Simulation summary

AlSr2Te4 (P21/m, #11) by r2SCAN => cell volume per atom 34 A^3/atom
Ta3B2 (P4/mbm, #127) by PBEsol => cell volume per atom 12 A^3/atom
Pt6RhCo2Sc3 (C2/m, #12) by MACE-MPA-0 (machine-learned potential) => cell volume per atom 15 A^3/atom
KLi2Sb (Pmmn) by PBEsol => cell volume per atom 27 A^3/atom
InAg6Ni3Sb (Cm, #8) by PET-OMat-S (machine-learned potential) => cell volume per atom 17 A^3/atom
BiCoTlCl6 (P312, #149) by PET-OMat-S (machine-learned potential) => cell volume per atom 31 A^3/atom
Ag3Pt (Pm-3m, #221) by r2SCAN => cell volume per atom 17 A^3/atom
Pt5Pd7Nb4 (Cm, #8) by PBEsol => cell volume per atom 15 A^3/atom
Be2Si2SbAs3 (C2, #5) by PBEsol => cell volume per atom 20 A^3/atom
Au2PdNi3Ta2 (C222, #21) by PBEsol => cell volume per atom 14 A^3/atom
BaSr2Zn3O6 (C2) by r2SCAN => cell volume per atom 16 A^3/atom
LaFe2Si (R-3m) by r2SCAN => cell volume per atom 19 A^3/atom